## F/Mo(100) at a coverage of 2.5 atoms/nm², recoil ejection of F from the surface, outward normal impulse on an outermost fluorine atom bound to the surface via 2 molybdenum neighbors, recoil energy 5.9 eV, one trajectory in a 0.79 nm² simulation cell at 0 K
r2SCAN molecular dynamics results
remark: the fragment may still share charge with the slab where its flight was stopped
local moment μ_F (within atomic spheres, t = 7.17 fs): 0.00 μB
local moment μ_F (within atomic spheres, t = 15.37 fs): 0.00 μB
local moment μ_F (within atomic spheres, t = 23.37 fs): 0.00 μB
local moment μ_F (within atomic spheres, t = 34.65 fs): 0.00 μB
local moment μ_F (within atomic spheres, t = 47.72 fs): 0.35 μB